DFT results

We ran ωB97M-V//ωB97X-D3(BJ) on the polar dissociation of an isolated SnFI molecule to SnI⁺ and F⁻ by electron impact (remark: not checked against measurements) and found that its thermodynamic threshold (T = 0 K) is 8.64 eV.

We ran ωB97M-V//ωB97X-D3(BJ) on the gas-phase dissociative electron attachment e⁻ + Fe(acac) → Fe⁻ + acac (acac: acetylacetonato) (remark: not checked against measurements; a ground state's spin is unsure) and found that its thermodynamic threshold (T = 0 K) is 3.11 eV.

We ran B2GP-PLYP-D3(BJ)//ωB97X-D3(BJ) on the electron-attachment-induced fragmentation of vapor-phase TaHCl₃ into TaHCl₂⁻ and neutral Cl (remark: not checked against measurements; a ground state's spin is unsure) and found that its thermodynamic threshold (T = 0 K) is 3.63 eV.

We ran r2SCAN-D4//ωB97X-D3(BJ) on the gas-phase electron-impact dissociative ionization LiF + e⁻ → Li⁺ + F + 2e⁻ (remark: not checked against measurements) and found that its thermodynamic threshold (T = 0 K) is 11.13 eV.

When the polar dissociation of an isolated HfCl₄(AsH₃) molecule to HfCl₃(AsH₃)⁺ and Cl⁻ by electron impact is calculated with r2SCAN-D4//ωB97X-D3(BJ) (remark: not checked against measurements), the thermodynamic threshold (T = 0 K) is 7.68 eV.

When the gas-phase dissociative ionization e⁻ + RhCp(CO)(PF3) → RhCp(PF3) + CO⁺ + 2 e⁻ is calculated with ωB97M-V//ωB97X-D3(BJ) (remark: not checked against measurements; a ground state's spin is unsure), the thermodynamic threshold (T = 0 K) is 16.43 eV.

When the gas-phase dissociative ionization e⁻ + (SiMe2OMe)2O → (CH3)2SiOSi(CH3)2OCH3 + OCH3⁺ (rearranged) + 2 e⁻ (parent molecule: 1,3-dimethoxytetramethyldisiloxane) is calculated with r2SCAN-D4//ωB97X-D3(BJ) (remark: not checked against measurements), the thermodynamic threshold (T = 0 K) is 12.32 eV.

When the gas-phase dissociative electron attachment e⁻ + Mo(OMe)3 → Mo(OMe)2 + OCH3⁻ is calculated with CCSD(T)//ωB97X-D3(BJ) (remark: not checked against measurements; a ground state's spin is unsure), the thermodynamic threshold (T = 0 K) is 2.43 eV.

When the gas-phase dissociative ionization e⁻ + AsH(iPr) → AsH⁺ + iPr + 2 e⁻ is calculated with ωB97M-V//ωB97X-D3(BJ) (remark: not checked against measurements), the thermodynamic threshold (T = 0 K) is 11.72 eV.

When the gas-phase electron-impact dissociative ionization e + MgF₂ → MgF⁺ + F + 2e is calculated with CCSD(T)//ωB97X-D3(BJ) (remark: not checked against measurements), the thermodynamic threshold (T = 0 K) is 13.84 eV.

We ran B2GP-PLYP-D3(BJ)//ωB97X-D3(BJ) on the gas-phase dissociative ionization e⁻ + C2H5I → CH3CHI + H⁺ + 2 e⁻ (parent molecule: iodoethane) (remark: this method's mean absolute error is over its lab check's limit) and found that its thermodynamic threshold (T = 0 K) is 17.67 eV.

When the gas-phase dissociative ionization e⁻ + NbMe → Nb⁺ + CH3 + 2 e⁻ is calculated with ωB97M-V//ωB97X-D3(BJ) (remark: not checked against measurements; an atom's spin-orbit lowering may be too small), the thermodynamic threshold (T = 0 K) is 9.11 eV.

When the electron-attachment-induced fragmentation of vapor-phase GaHCl₂ into GaHCl⁻ and neutral Cl is calculated with ωB97M-V//ωB97X-D3(BJ) (remark: not checked against measurements), the thermodynamic threshold (T = 0 K) is 2.33 eV.

When the dissociative (e,2e) reaction of gas-phase BrNO leading to neutral NBr and the O⁺ ion is calculated with B2GP-PLYP-D3(BJ)//ωB97X-D3(BJ) (remark: not checked against measurements), the thermodynamic threshold (T = 0 K) is 19.04 eV.

When the gas-phase dissociative electron attachment e⁻ + MoO2Cl → MoO2⁻ + Cl is calculated with PBE0-D3(BJ)//ωB97X-D3(BJ) (remark: not checked against measurements), the thermodynamic threshold (T = 0 K) is 2.47 eV.

When electron-attachment-induced PF₃ loss from gas-phase IrCl(PF₃)₂ giving IrCl(PF₃)⁻ is calculated with ωB97M-V//ωB97X-D3(BJ) (remark: not checked against measurements; far from the other functionals; includes a large, rough spin-orbit shift), the thermodynamic threshold (T = 0 K) is -1.00 eV.